Simulation summary

| Formula | System | Functional | Remark | E$_{ads}$ of the molecule (negative = bound) [eV] |
|---|---|---|---|---|
| bare W(110) | HfCl4 adsorbed on a full inhibitor layer of bis(dimethylamino)dimethylsilane (bound by SiMe2(NMe2)2 → SiC4H12N* + C2H6N*; 1.3 per nm²), 1.48 nm² cell | rev-vdW-DF2//r2SCAN+rVV10 | not checked against measurements; it binds more strongly between the inhibitors | -0.36 |